First-principles data

NiSi3P4 (I-42m), +1.5% biaxial strain in the (110) plane
functional: GGA-PBEsol
out-of-plane strain normal to (110): -0.913 %